Computed values

Q: What does DFT-PBE give for gallium phosphide?
A: The length of lattice vector a is 5.510 angstrom, the mass density is 3.998 g/cm³, the mean distance to the closest neighbouring atom is 2.386 angstrom and the average bond length from Ga to its 4 closest atoms is 2.386 angstrom.
In the lab, GaP (F-43m) shows a = 5.447 Å (zincblende, 300 K) and a density of 4.13 g/cm³ (zincblende, 300 K).

Q: What does PBE+D3(BJ) give for a sheet of InGaS2 (two layers, parallel, S over In)?
A: The length of lattice vector a is 3.729 angstrom, the mean distance to the closest neighbouring atom is 2.446 angstrom, the thickness excluding van der Waals radii is 12.84 angstrom and the vertical separation of the two layer centers is 7.896 angstrom.